Simulation summary

a (001)-oriented Cr3Tl2Te6 surface [C2/m] was studied in r²SCAN, where its surface energy σ equals 0.17 J/m^2. Within anisotropic Eliashberg theory in PBEsol, Pd3BaGe [Imma] is found to have a superconducting transition temperature from anisotropic Eliashberg theory of 0.1 K.